Simulation summary

* Li2PdSb (F-43m): r2SCAN, from the optical spectrum plasma energy of the free electrons 6.01 eV
* Zr3Te2 (I4/mmm): r2SCAN+rVV10, from the optical spectrum plasma energy of the free electrons 2.97 eV
* NaW2O6 (P4/mmm): r2SCAN, from the optical spectrum plasma energy of the free electrons 4.54 eV
* CaPtN (Pmmm): r2SCAN+rVV10, from the optical spectrum plasma energy of the free electrons 5.21 eV
* ZrPtP (P-6m2), wavelength: 633, thickness: 10: PBEsol, from the optical spectrum plasma energy of the free electrons 4.63 eV
* Zr4ON4 (I4/m): r2SCAN, from the optical spectrum plasma energy of the free electrons 4.59 eV
* CaBi2 (Cmcm): r2SCAN+rVV10, from the optical spectrum plasma energy of the free electrons 5.05 eV
* AgAlCl5 (I-4): r2SCAN+rVV10, from the optical spectrum plasma energy of the free electrons 2.12 eV
* Cu2Te2I (Immm), wavelength: 1500, thickness: 10: r2SCAN+rVV10, from the optical spectrum plasma energy of the free electrons 5.54 eV
* LiNbPd2 (Fm-3m): r2SCAN, from the optical spectrum plasma energy of the free electrons 4.59 eV
* Sr3Bi4I2 (I4/mmm): r2SCAN, from the optical spectrum plasma energy of the free electrons 5.65 eV
* C15 CaAl2 (Fd-3m), wavelength: 250, thickness: 10: PBEsol, from the optical spectrum plasma energy of the free electrons 5.86 eV